Calculated properties

When the (1 0 0) surface plane of orthorhombic In-Au-Sn compound InAu$_{3}$Sn (Pmmn) (7.4 Å thick film) is calculated with BLYP, the electronic DOS in a window of about ±0.2 eV centered on the Fermi energy is 0.368 states/eV per atom. We ran HSE06 on the (001) surface of YMoN3 (C2/c) (5.8 Å film) (remark: doubtful: it includes the strain energy of another functional's geometry) and found that its γ$_{surf}$ is 1.26 J/m^2.